Computed values

compound & symmetry & method & result \\
\hline
NaRuO4 & I4_1/a, no. 88 & HSE06 & sizes of the largest moments within atomic spheres (Ru) 0.38 μB \\
Li4MnVW2O12 & P1, no. 1 & HSE06 & sizes of the largest moments within atomic spheres (Mn) 3.30 μB \\
β-CuB4O7 & - & HSE06 & sizes of the largest moments within atomic spheres (Cu) 0.79 μB \\
AgMg2WO6 & P1, no. 1 & HSE06 & sizes of the largest moments within atomic spheres (Ag) 0.45 μB; sizes of the largest moments within atomic spheres (O) 0.21 μB \\
Ti8O13 & R-3 & HSE06 & sizes of the largest moments within atomic spheres (Ti) 0.63 μB \\
CsUIrO6 & Imma, no. 74 & HSE06 & sizes of the largest moments within atomic spheres (Ir) 0.67 μB \\
Sr2FeZrO6 & Fm-3m, no. 225 & HSE06 & sizes of the largest moments within atomic spheres (Fe) 3.51 μB; sizes of the largest moments within atomic spheres (O) 0.11 μB \\
MgMo2O4 & Cm, no. 8 & HSE06 & sizes of the largest moments within atomic spheres (Mo) 1.65 μB \\